Simulation summary

CaPd4Sb3Sr2 (space group C222), In replacing Pd (In_Pd) (site 2 of 3), 1 in 12 / HSE / density of electronic states g(E) within roughly 0.4 eV on either side of the Fermi level 0.319 states/eV per atom
GeIn4SnTe8 (space group C2/m), 2D sheet, 1 layer / HISS (remark: doubtful: the cells may differ in a second way, such as a distortion that only some of them made, so their differences needn't come from the stated change) / theoretical energy gap 0.00 eV